First-principles data

formula  space group  case  functional  remark  result
zirconium disilicide (ZrSi₂)  #63  unsupported 1.83-nm-thick nanosheet with (001) faces, made, 10-monolayer film, J ∥ [100], 300 K  RPBE on rescaled r²SCAN geometries  not checked against measurements  ballistic conductance per width 5.57 G₀/nm; ballistic conductance per cross-sectional area 0.234 ×10¹⁵ S/m²; ratio to the bulk's ballistic conductance per area 0.686; ratio to the bulk's conductivity (at the same constant relaxation time) 0.434
surface-fluorinated monoclinic HfO₂(1̄11) (F coverage: 18.3 atoms/nm²)  -  ligand transfer F* + Htfac → tfac* + HF (tfac = trifluoroacetylacetonate), which hands tfac to a top Hf atom (originally bonded to 5 F and 3 O), 1.31 nm² slab cell  rev-vdW-DF2//r²SCAN+rVV10  r2SCAN+rVV10 missed its lab check on barriers; includes a rearrangement after desorption; the barrier may be largely the molecule's release from another site; the starting site has a lower form; the surface is metastable, as it has a lower form  overall barrier (largest rise from any state to a later one, desorption included) 1.61 eV